Computed values

formula  system  theory  remark  result
the reaction Rh(Me-amd)(CO)2* + O* → Rh(CO)2* + CH3NC(CH3)(O)NCH3* on Rh(111) precovered with 10.2 O per nm²  1.57 nm² cell, Me-amd: N,N'-dimethylacetamidinate  harmonic transition-state theory on optB88-vdW//rev-vdW-DF2  the same calculation in rev-vdW-DF2 missed its lab check on clean surfaces' barriers; the barrier may be too high, as the path starts above the reactants' lowest state; DFT didn't follow the whole path; may be too fast, as any rise to the separated fragments isn't counted  common logarithm of the rate constant of the forward reaction in s⁻¹ per site, at 200 °C and unit coverages -35.4; common logarithm of the rate constant of the forward reaction in s⁻¹ per site, at 300 °C and unit coverages -26.9; common logarithm of the rate constant of the forward reaction in s⁻¹ per site, at 400 °C and unit coverages -20.9
O transfer from adsorbed cyclo[CH(O)CH₂CH₂CHCHCH₂CH₂CH] to the Pt(111) surface to form adsorbed cod  cod: 1,5-cyclooctadiene  harmonic transition-state theory on r2SCAN+rVV10//rev-vdW-DF2  the same calculation in rev-vdW-DF2 missed its lab check on barriers  base-10 logarithm of the forward reaction rate constant in s⁻¹ at 200 °C 2.5; base-10 logarithm of the forward reaction rate constant in s⁻¹ at 300 °C 4.4; base-10 logarithm of the forward reaction rate constant in s⁻¹ at 400 °C 5.8; log10 of the reverse reaction rate per site in s⁻¹ at unit coverages and 300 °C 1.0
the reaction chd* → cyclo[CH2CHCHCHCHCH]* + H* on Ru(0001) precovered with 2.9 PF3 per nm²  1.02 nm² cell, chd: 1,3-cyclohexadiene  harmonic transition-state theory on r2SCAN+rVV10//rev-vdW-DF2  the same calculation in rev-vdW-DF2 missed its lab check on clean surfaces' barriers; may be too fast, as any rise to the separated fragments isn't counted  base-10 logarithm of the forward reaction rate constant in s⁻¹ at 200 °C 13.0; base-10 logarithm of the forward reaction rate constant in s⁻¹ at 300 °C 13.1; base-10 logarithm of the forward reaction rate constant in s⁻¹ at 400 °C 13.1
surface step AlCl₃* + CuI* → AlCl₃I* + Cu* on the Al/Cu-terminated (001) surface of η2-CuAl, indexed with b < c < a  -  harmonic transition-state theory on optB88-vdW//rev-vdW-DF2  the same calculation in rev-vdW-DF2 missed its lab check on barriers; the barrier may be too low, as DFT didn't follow the whole path  common logarithm of the rate constant of the forward reaction in s⁻¹ per site, at 200 °C and unit coverages -3.6; common logarithm of the rate constant of the forward reaction in s⁻¹ per site, at 300 °C and unit coverages -0.8; common logarithm of the rate constant of the forward reaction in s⁻¹ per site, at 400 °C and unit coverages 1.2; log10 of the reverse reaction rate per site in s⁻¹ at unit coverages and 300 °C 4.7
loss of one H atom from adsorbed CH₂CCHCCH to the surface, forming CH₂CCHCC* and H*, on Al-terminated NiAl(100)  -  harmonic transition-state theory on r2SCAN+rVV10//rev-vdW-DF2  the same calculation in rev-vdW-DF2 missed its lab check on barriers  base-10 logarithm of the forward reaction rate constant in s⁻¹ at 200 °C 0.9; base-10 logarithm of the forward reaction rate constant in s⁻¹ at 300 °C 3.1; base-10 logarithm of the forward reaction rate constant in s⁻¹ at 400 °C 4.7; log10 of the reverse reaction rate per site in s⁻¹ at unit coverages and 300 °C 5.3; log10 of the reactive sticking coefficient at 300 °C 0.0
surface reaction CH₃CH₂I* → CH₂CH₂I* + H* over Mo(110) in the presence of 2.3 adsorbed acac groups per nm²  1.75 nm² cell, acac: acetylacetonate  harmonic transition-state theory on RPBE//rev-vdW-DF2  the layer has a lower arrangement that the search missed; the path may rise further; only an estimate, as no saddle converged; may be too fast, as any rise to the separated fragments isn't counted; a reactant or product has no intact minimum; further bonds break past the saddle; the reactant is unbound in this method, so this means little  base-10 logarithm of the forward reaction rate constant in s⁻¹ at 200 °C 5.1; base-10 logarithm of the forward reaction rate constant in s⁻¹ at 300 °C 6.2; base-10 logarithm of the forward reaction rate constant in s⁻¹ at 400 °C 7.0
MoBr₄* → MoBr₃* + Br* over Si-terminated Mo₃Si(110) in the presence of 7.4 CH₃ per nm²  surface cell area 1.35 nm²  harmonic transition-state theory on r2SCAN+rVV10//rev-vdW-DF2  the same calculation in rev-vdW-DF2 missed its lab check on clean surfaces' barriers; the layer has a lower arrangement that the search missed; the barrier may be far too high, as the top wasn't joined to the reactant; no saddle, as the path falls straight to the products; may be too fast, as any rise to the separated fragments isn't counted  base-10 logarithm of the forward reaction rate constant in s⁻¹ at 200 °C 1.5; base-10 logarithm of the forward reaction rate constant in s⁻¹ at 300 °C 2.9; base-10 logarithm of the forward reaction rate constant in s⁻¹ at 400 °C 3.8
the reaction Ta(N(CH3)2)5(NH2)* → Ta(HN(CH3)2)(N(CH3)2)4(NH)* on N-terminated ε-TaN(10-11)  -  harmonic transition-state theory on r2SCAN+rVV10//rev-vdW-DF2  the same calculation in rev-vdW-DF2 missed its lab check on barriers; only an estimate, as no saddle converged; further bonds break past the saddle  base-10 logarithm of the forward reaction rate constant in s⁻¹ at 200 °C -2.9; base-10 logarithm of the forward reaction rate constant in s⁻¹ at 300 °C -0.2; base-10 logarithm of the forward reaction rate constant in s⁻¹ at 400 °C 1.6; log10(k_rev/s⁻¹) at 300 °C -1.2
dissociation step *CH₃CO → *CH₃ + *CO on the (100) facet of Ir  -  harmonic transition-state theory on RPBE//rev-vdW-DF2  -  base-10 logarithm of the forward reaction rate constant in s⁻¹ at 200 °C -0.6; base-10 logarithm of the forward reaction rate constant in s⁻¹ at 300 °C 1.8; base-10 logarithm of the forward reaction rate constant in s⁻¹ at 400 °C 3.5; log10 of the reverse reaction rate per site in s⁻¹ at unit coverages and 300 °C -5.9
HF(ad) → F(ad) + H(ad) on the Si-terminated C54-phase TiSi₂(111) slab pre-dosed with 15.4 F per nm²  surface cell area 1.36 nm²  harmonic transition-state theory on RPBE//rev-vdW-DF2  the surface itself rearranges; the layer rearranges into a lower form than its reference; the layer has a lower arrangement that the search missed; counts from the reactant's rearranged layer; may include a further rebuilding of the surface  base-10 logarithm of the forward reaction rate constant in s⁻¹ at 200 °C 3.4; base-10 logarithm of the forward reaction rate constant in s⁻¹ at 300 °C 4.9; base-10 logarithm of the forward reaction rate constant in s⁻¹ at 400 °C 5.9
reaction MoH2Cp2* → MoH2(cyclo[CCHCHCHCH])(Cp)* + H* on Si-terminated tetragonal MoSi2(112) precovered with 3.6 N(CH3)2 per nm²  surface cell area 1.65 nm²  harmonic transition-state theory on RPBE//rev-vdW-DF2  may be too fast, as any rise to the separated fragments isn't counted; the reactant is unbound in this method, so this means little  base-10 logarithm of the forward reaction rate constant in s⁻¹ at 200 °C -6.9; base-10 logarithm of the forward reaction rate constant in s⁻¹ at 300 °C -3.7; base-10 logarithm of the forward reaction rate constant in s⁻¹ at 400 °C -1.4
reaction ScI* + H* → Sc* + HI* on Sc/Si-terminated ScSi(010) (axes c < a < b)  -  harmonic transition-state theory on optB88-vdW//rev-vdW-DF2  the same calculation in rev-vdW-DF2 missed its lab check on barriers; a lower minimum lies just before the saddle; the saddle is mainly another motion than the bond's breaking  common logarithm of the rate constant of the forward reaction in s⁻¹ per site, at 200 °C and unit coverages -17.0; common logarithm of the rate constant of the forward reaction in s⁻¹ per site, at 300 °C and unit coverages -11.7; common logarithm of the rate constant of the forward reaction in s⁻¹ per site, at 400 °C and unit coverages -7.9
the reaction Ni(dmap)2* → Ni(CH3N(CH3)CH2C(CH3)O)(dmap)* + H* on Ni/Si-terminated NiSi(111) precovered with 1.3 dmap per nm²  1.54 nm² cell, dmap: 1-dimethylamino-2-propoxide  harmonic transition-state theory on optB88-vdW//rev-vdW-DF2  the same calculation in rev-vdW-DF2 missed its lab check on clean surfaces' barriers; the barrier may be far too high, as the path may not begin at the reactant's lowest pose; may be too fast, as any rise to the separated fragments isn't counted  base-10 logarithm of the forward reaction rate constant in s⁻¹ at 200 °C -7.4; base-10 logarithm of the forward reaction rate constant in s⁻¹ at 300 °C -3.5; base-10 logarithm of the forward reaction rate constant in s⁻¹ at 400 °C -0.6; log10 of the probability of reaction per impinging gas molecule at 300 °C, provided the layer does not block it 0.0
the reaction Hf(N(CH3)2)(Cp)* → Hf(N(CH3)2)* + (Cp)* on Hf/N-terminated HfN(100)  -  harmonic transition-state theory on RPBE//rev-vdW-DF2  close to its periodic image, so may depend on the cell's size  base-10 logarithm of the forward reaction rate constant in s⁻¹ at 200 °C -9.1; base-10 logarithm of the forward reaction rate constant in s⁻¹ at 300 °C -5.2; base-10 logarithm of the forward reaction rate constant in s⁻¹ at 400 °C -2.4; log10 of the reverse reaction rate per site in s⁻¹ at unit coverages and 300 °C 7.0
AlClI₂* → AlClI* + I* on θ-CuAl₂(101) (Al/Cu-terminated)  -  harmonic transition-state theory on RPBE//rev-vdW-DF2  -  base-10 logarithm of the forward reaction rate constant in s⁻¹ at 200 °C 12.2; base-10 logarithm of the forward reaction rate constant in s⁻¹ at 300 °C 12.2; base-10 logarithm of the forward reaction rate constant in s⁻¹ at 400 °C 12.3; log10 of the reverse reaction rate per site in s⁻¹ at unit coverages and 300 °C 10.9; log10 of the reactive sticking coefficient at 300 °C 0.0
*CH₂ → *CH + *H on the Al/Ru-terminated RuAl(110) facet  -  harmonic transition-state theory on rev-vdW-DF2  this method missed its lab check on barriers  base-10 logarithm of the forward reaction rate constant in s⁻¹ at 200 °C 11.9; base-10 logarithm of the forward reaction rate constant in s⁻¹ at 300 °C 12.1; base-10 logarithm of the forward reaction rate constant in s⁻¹ at 400 °C 12.3; log10 of the reverse reaction rate per site in s⁻¹ at unit coverages and 300 °C 5.4